Sr2ZnAg4Ga3 (P-4m2) by r²SCAN -> density of states within about 0.2 eV of the Fermi level 0.503 states/eV per atom
PdS2O5 (C2/c), biaxial ε∥ = +1.2%, (010) plane by rev-vdW-DF2 -> energy relative to the unstrained cell 0.048 meV/atom, mean in-plane stress, positive in tension 0.225 GPa
Zn2TiTe4 (I-42m) by GGA-PBEsol (remark: doubtful: the gap is so narrow that the bands may be inverted) -> electron effective mass 0.38 electron masses
Y3Ni2Ag3 (P-62m), +1% biaxial strain in the (0001) plane by r²SCAN -> strain normal to the (0001) plane -1.136 %
zinc-blende aluminum nitride, under 9 GPa pressure by LAK -> electron effective mass 0.38 electron masses
Cs3Cl2Br (P-6m2), -0.8% uniaxial strain along [0001] by rSCAN (remark: doubtful) -> hole mass (harmonic mean over directions) 4.468 m_e
SiCl2F3I (Cmce), at 0.5 GPa by r2SCAN+D3(BJ)-ATM -> electron effective mass 1.66 electron masses
Os9O10 (P-1) by GGA-PBEsol -> lowest optical phonon at the zone centre (negative if imaginary) 59.81 cm⁻¹
MgGeAl2In2O8 (Cm) by r²SCAN -> volume 11.4 Å³ per atom
V2WFe (Fm-3m) by HSE -> density of states within about 0.2 eV of the Fermi level 0.215 states/eV per atom, shear modulus (Hill average) 126.3 GPa, Young's modulus (Hill average) 324.7 GPa, elastic constant C11 485.4 GPa, elastic constant C12 134.6 GPa, elastic constant C44 101.2 GPa
KIrSe2 (R-3m) by HSE -> density 7.067 g/cm³, mean distance to the nearest neighbour 2.704 Å, lattice constant a 3.853 Å, lattice constant c 21.34 Å, mean distance from the Se site to its 3 nearest neighbours 2.523 Å
In3GaAl2As5P (Cm) by HSE -> theoretical smallest direct gap 1.382 eV, median energy of the optical transitions 4.655 eV
V6AlSn (P-3) by MS-PBEl -> density of states within about 0.4 eV of the Fermi level 1.247 states/eV per atom
AuAg4CuSn4 (Pm), under 4 GPa pressure by DFT-LDA -> theoretical band gap 0.00 eV
In5MnPt6 (Immm) by optB88-vdW (remark: doubtful: it includes the strain energy of another functional's geometry) -> formation energy -0.32 eV per atom
LaNi2S4 (I4_1/a) by vdW-DF (remark: doubtful: it includes the strain energy of another functional's geometry) -> formation energy -1.02 eV per atom
Ba2BiI (R-3m) by DD-RSH-CAM -> theoretical smallest direct gap 1.762 eV
LaCoSnN (P4/nmm) by MACE-MPA-0 (machine-learned potential) -> bulk modulus 97 GPa
ZnHgSb (P6_3mc) by rMS-RPBEl (remark: doubtful: it includes the strain energy of another functional's geometry) -> formation energy 0.15 eV per atom
TiSn3S6Se2 (C2) by PET-OMat-S (machine-learned potential) (remark: without LO-TO splitting) -> highest zone-center phonon 325 cm⁻¹
Y2CuO4 (I4/mmm) by GGA-PBEsol -> volume 12.1 Å³ per atom
NbW4CrN6 (P-6m2), spins ferromagnetic by r²SCAN -> magnetic moment 0.28 μB per atom
PbSn4ZnSe6 (P2/m) by GGA-PBEsol -> density of states within about 0.4 eV of the Fermi level 0.141 states/eV per atom
RuPt2AgAl4 (Pmmm) by r²SCAN -> formation energy -0.73 eV per atom